crystal & symmetry & case & functional & result \\
\hline
holmium palladium silicide HoPd₅Si & P4/mmm, tetragonal & (111) face & DFT (r2SCAN) & work function 4.35 eV \\
L12 Fe3Pt & Pm-3m & (111) surface & DFT (r2SCAN) & adsorption energy of whole H2S in r2SCAN -0.59 eV \\